DFT results

crystal; symmetry; case; functional; volume change [%]
bismuth oxide; P-3m1, No. 164; under 4.5 GPa; DFT (PBE); -3.636